| compound | symmetry | method | result |
|---|---|---|---|
| HfPd4Sb4Ti2 | I-42m, No. 121 | r2SCAN shifted to the HSE06 gap | ordinary index no at 589 nm (E ⊥ c) 5.46; index of refraction along c at a wavelength of 589 nm 4.71 |
| Ge2Ni2Sm | I4/mmm, No. 139 | r²SCAN | average imaginary part of the interband relative permittivity (800–2500 nm) 22 |
| CaGa2NiRu | I-4m2, No. 119 | r²SCAN | g(EF) 0.25 per eV per atom |
| Ti4CuC2 | Cmcm | r²SCAN | imaginary dielectric function ε2 (interband only) at 3 eV 14; imaginary dielectric function ε2 (interband only) at 5 eV 9.4 |
| Co3NiAlGe3 | R3 | r²SCAN | mean Bader effective charge QB of Co -0.56 e; mean Bader effective charge QB of Ni -0.31 e; mean Bader effective charge QB of Al 1.98 e; mean Bader effective charge QB of Ge 0.00 e |
| LaRhSn2 | Cmcm | r²SCAN | nearest-neighbour Rh–Sn distance 2.64 angstrom; nearest-neighbour La–Sn distance 3.24 angstrom; nearest-neighbour La–Rh distance 3.44 angstrom |
| CaIrTi | P4/nmm, No. 129 | r²SCAN | g(EF) 1.25 per eV per atom |
| Ag3In | P63/mmc, No. 194 | r²SCAN | product of resistivity and electron mean free path along the least favourable axis 10.4 ×10⁻¹⁶ Ω m² |
| ClIMg | C2/m, No. 12 | r2SCAN+rVV10 shifted to the HSE06 gap | n(589 nm) at 25° from the a axis 1.93; index of refraction at 589 nm for light polarized 45° from the c-axis 1.95; real part of the refractive index for E ∥ b at 589 nm 1.97 |
| Ca3Pd2Ga2 | Pbcm | r²SCAN | formation energy per atom -0.74 eV per atom |
| alpha-IrNa2O3 | - | r²SCAN | magnetization M 0.00 μB per atom |
| Cu4HfNi | F-43m, No. 216 | r²SCAN | CIELAB lightness 83; CIELAB a* -5; b* (CIELAB color) 18; chroma (C*ab) 19 |